Computed values

formula & system & functional & remark & reaction energy (from the free gas and the empty glass, negative if favourable) [eV] \\
\hline
glassy InGaZnO$_4$ & reaction In-O + HBr → In-Br + H-O of one molecule with one In-O bond, at one representative 2.19 Å In–O bond, attacked In coordinated by 6 O, leaving O by 4 In at 108°, 112° and 139° to that bond & r2SCAN+rVV10 & this method missed its lab check on reaction energies; a learned potential made the glass; other bonds change too; the search is unsure in glasses with a metal; the molecule falls apart with no barrier; the attacked bond doesn't fully break & 1.91 \\